DFT results

compound	symmetry	system	method	remark	result
monoclinic zirconium oxide	P21/c, monoclinic	Os replacing Zr, charge +1, spin 3/2, about C1 symmetry, nucleus: Zr with 7 O at 2.04 to 2.25 Å, 3.22 Å from the atom with the most spin	PBEsol on HSE06 geometries	hardly checked against measurements for such a metal; the isotropic part lacks core polarization	axial ⁹¹Zr hyperfine coupling b (A∥ = a + 2b) -0.97 MHz
AuAl2	Fm-3m	Be migration by the vacancy mechanism, on Al's site, paired with a vacancy of Al	r²SCAN	this method missed its lab check	activation energy of diffusion at a fixed vacancy concentration 1.11 eV
reactant complex of the gas-phase oxidative addition NbHCp2 + HCl → NbH2Cp2Cl	-	triplet	ωB97X-D3(BJ)	-	entropy at 298 K and 1 bar relative to the separated reactants -119.2 J/(mol K); total Hirshfeld charge on the first reactant's atoms 0.12 e; net spin population on the first reactant's atoms 1.96
Y interstitial in a-ZrO2	-	charge +3, mean over cells	HSE06 on r2SCAN geometries	not checked against measurements; a learned potential made the glass; a lower path may be missing	barrier to migrate 10 Å from its lowest site 4.65 eV
a-InGaZnO (In:Ga:Zn = 1:4:1)	-	O atom (neighbours Ga at 1.95 Å (which has 5 O), Ga at 2.10 Å (5 O), In at 2.14 Å (5 O), In at 2.17 Å (6 O); 2.45 Å from the defect) at an O vacancy (charge 0; the missing O was bonded to 1 In, 2 Ga and 1 Zn; nearest metals Ga at 1.5 Å, Zn at 1.7 Å, Ga at 2.3 Å, In at 2.3 Å and Ga at 3.5 Å)	r2SCAN ΔSCF	not checked against measurements; a learned potential made the glass	core-level O 1s binding-energy shift (relative to its element's mean in the defect-free film) 0.25 eV
cobalt metal	P63/mmc, hexagonal	[1-210] step (for a miscut toward (10-10)) on the (10-11) surface, unreconstructed, terrace ending in a close pair of planes, one layer high, from the vicinal (20-21) surface with terraces 8.0 Å wide, lowest-energy edge termination in PBEsol, whose least coordinated atom is Co with 8 neighbours, for the Co atom with 10 neighbours within 2.92 Å	PBEsol	-	outward displacement from the bulk site (normal to the vicinal surface) 0.04 Å; mean change in its bond lengths from the bulk -0.1 %; centre of its occupied d states (relative to the Fermi level) -2.10 eV; atomic magnetic moment 1.66 μB
the gas-phase dissociative ionization e⁻ + AsMe2(OSiMe3) → AsMe2 + OSiMe3⁺ (rearranged) + 2 e⁻	-	-	B2GP-PLYP-D3(BJ)//ωB97X-D3(BJ)	not checked against measurements	thermochemical threshold energy at 0 K 9.73 eV
c-elemental silicon	-	defect pair of a substitutional N atom and a substitutional Au atom, net spin 1 μB at charge +1 and 2 μB at charge 0	HSE06	the spin is unsure; such energies were too low in their lab check	vertical emission energy if radiative (electron capture at charge +1) 0.83 eV; vertical photoionization energy (electron release from charge 0) 1.05 eV; vertical emission energy if radiative (hole capture at charge 0) 0.09 eV; vertical photoionization energy (hole release from charge +1) 0.32 eV